Simulation summary

* SiC2N4 (Pn-3m): G0W0+BSE (remark: doubtful: the result may have an error that comes from the set-up or the analysis) median energy of the optical transitions 7.453 eV